Within r²SCAN, L12 ZrAl3 (Pm-3m) is found to have a bulk modulus B_0 of 112 GPa. tetragonal YSc2InN4 (I4/mmm) was studied in SevenNet-l3i5 (machine-learned potential), where its bulk modulus B_0 equals 176 GPa. Within GGA-PBEsol, monoclinic CdHg2Te3 (C2) (uniaxial strain ε = +1.5% along [100]) is found to have a V/N of 30.2 Å³/atom. orthorhombic ordered W0.75Mo0.25C (Amm2) (uniaxial strain ε = +1.5% along [100]) was studied in PW91, where its density of states N(E) averaged over approximately E_F ± 0.2 eV equals 0.173 states/eV per atom. Within HSE06@PBE, elpasolite Na2LiAlH6 (uniaxial ε_[110] = +2%, ε_⊥ = 0) is found to have a theoretical direct band gap of 3.846 eV. Within GGA-PBEsol, double perovskite Ba2MnMoO6 is found to have a theoretical E_gap of 0.00 eV. Within r²SCAN, trigonal ordered In0.5Al0.5P (P3m1) is found to have a single-crystal elastic constant C33 of 165.1 GPa, a single-crystal elastic constant C44 of 33.77 GPa, a ν (Hill average) of 0.276, a H_V (empirical estimate) of 6.228 GPa, a longitudinal sound velocity v_l (polycrystalline) of 6.020 km/s and a transverse wave speed c_T in a polycrystalline solid of 3.347 km/s. Within r²SCAN, cubic Li4CrF7 (F-43m) is found to have a total magnetic moment per atom of 0.25 μB/atom. Within GGA-PBEsol, KLiSnN2 (P-4m2) (+1% biaxial strain in the (100) plane) is found to have an average electron effective mass of 0.19 m0. Within GGA-PBE, cubic FeRu (Pm-3m) (under biaxial strain of +1% in the (001) plane) is found to have a density of states N(E) averaged over approximately E_F ± 0.4 eV of 0.944 states/eV per atom and a maximum local spin moment of 2.500 μB. Within PET-OMat-S (machine-learned potential), tetragonal Fe2PtPd (I4/mmm) (remark: without LO-TO splitting) is found to have a highest Γ-point phonon frequency of 255 1/cm. Within GGA-PBEsol, a sheet of GaTe is found to have an E_vac − E_VBM of 5.36 eV.